LaIn3 [Pm-3m, no. 221] by revPBE -> DOS near EF (about ±0.4 eV) 0.508 states/eV per atom
Ti2Fe4SnC [P4/mmm, no. 123] by PBE -> DOS near EF (about ±0.4 eV) 0.506 states/eV per atom